Simulation summary

[r2SCAN+rVV10] OH-covered m-HfO2(001) with 7.6 nm⁻² bridge-bonded OH, after one-for-one F-for-OH exchange of 7.6 OH nm⁻², reaction OH(surface) + 1/2 F2(g) → F(surface) + 1/2 O2(g) + 1/2 H2(g), 1.05 nm² surface cell (remark: not checked against measurements): mean ΔE_rxn from zero up to this coverage = -0.70 eV
[RPBE//r2SCAN+rVV10] initially bare β-Si3N4(10-10), after replacing 2 N by 3 O at 1.5 places per nm², reaction 2 N(surface) + 3/2 O2(g) → 3 O(surface) + N2(g), 1.32 nm² cell (remark: not checked against measurements; a rebuilt layer, which a real surface needn't reach): mean ΔE_rxn from zero up to this coverage = -12.19 eV
[r2SCAN+rVV10] initially bare Si(100), with buckled dimers (p(2×2)), after adsorbing 13.5 Cl per nm², reaction Cl(g) → Cl(surface), 1.18 nm² cell (remark: this method missed its lab check on metals; a rebuilt layer, which a real surface needn't reach): mean ΔE_rxn from zero up to this coverage = -3.53 eV
[RPBE//r2SCAN+rVV10] F-exchanged α-cristobalite SiO2(101) (initially 4.9 single silanols per nm², 0.6 OH per nm² replaced by F), reaction OH(surface) + 1/2 F2(g) → F(surface) + 1/2 O2(g) + 1/2 H2(g), 1.63 nm² surface cell (remark: not checked against measurements): mean ΔE_rxn from zero up to this coverage = -0.78 eV
[HSE06//r2SCAN+rVV10] hydroxylated α-Al2O3(0001), with 15.3 bridging OH per nm², after adsorbing 5.8 HCl per nm², reaction HCl(g) → HCl(surface, split or whole), 1.37 nm² cell (remark: not checked against measurements): mean ΔE_rxn from zero up to this coverage = -0.44 eV, coverage-averaged reaction energy, 4.4 nm⁻² → this coverage = -0.34 eV
[r2SCAN+rVV10] clean Cu(110) surface after uptake of 11.2 Cl atoms/nm², reaction 1/2 Cl2(g) → Cl(surface), 0.72 nm² surface cell (remark: this method missed its lab check; a rebuilt layer, which a real surface needn't reach): mean ΔE_rxn from zero up to this coverage = -1.99 eV, coverage-averaged reaction energy, 8.4 nm⁻² → this coverage = -1.00 eV
[r2SCAN+rVV10] rearranged model of OH-containing a-InGaZnO4 with HF adsorbed at an areal density of 1.7 nm⁻², reaction HF(g) → HF(surface, split or whole), 1.16 nm² surface cell (remark: not checked against measurements; a rebuilt layer, which a real surface needn't reach; one patch of a glass that a learned potential made): mean ΔE_rxn from zero up to this coverage = -1.58 eV, coverage-averaged reaction energy, 0.9 nm⁻² → this coverage = -1.56 eV
[RPBE//r2SCAN+rVV10] clean Al(111) surface after uptake of 4.8 O atoms/nm², reaction 1/2 O2(g) → O(surface), 0.83 nm² surface cell (remark: r2SCAN+rVV10 missed its lab check): mean ΔE_rxn from zero up to this coverage = -4.06 eV, coverage-averaged reaction energy, 3.6 nm⁻² → this coverage = -4.16 eV
[r2SCAN+rVV10] clean Mo(100) surface after uptake of 7.6 S atoms/nm², reaction 1/2 S2(g) → S(surface), 0.79 nm² surface cell (remark: this method missed its lab check; r2SCAN+rVV10's magnetism here may be an artefact): mean ΔE_rxn from zero up to this coverage = -3.92 eV, coverage-averaged reaction energy, 5.1 nm⁻² → this coverage = -2.64 eV
[r2SCAN+rVV10] clean Ru(0001) surface after uptake of 5.3 Br atoms/nm², reaction Br(g) → Br(surface), 0.76 nm² surface cell (remark: this method missed its lab check): mean ΔE_rxn from zero up to this coverage = -3.97 eV
[RPBE//r2SCAN+rVV10] AlN(0001), with NH2 on three in four of the top Al atoms and NH3 on the rest, after replacing 1.0 NH2 per nm² by F, reaction NH2(surface) + 1/2 F2(g) → F(surface) + 1/2 N2(g) + H2(g), 1.00 nm² cell (remark: not checked against measurements; the polar slab has an unscreened field): mean ΔE_rxn from zero up to this coverage = -3.82 eV
[r2SCAN+rVV10] initially bare Si0.5Ge0.5(100), with buckled dimers (p(2×2)), after adsorbing 1.6 Br per nm², reaction 1/2 Br2(g) → Br(surface), 1.23 nm² surface cell (remark: this method missed its lab check on metals; one random arrangement of the alloy): mean ΔE_rxn from zero up to this coverage = -2.21 eV